At the B2GP-PLYP-D3(BJ)//ωB97X-D3(BJ) level, the gas-phase ion-pair formation e⁻ + CH2SiH3 → SiH3CH⁺ (rearranged) + H⁻ + e⁻ (parent molecule: silylmethyl radical) (remark: not checked against measurements) shows a thermochemical threshold energy at 0 K of 10.44 eV.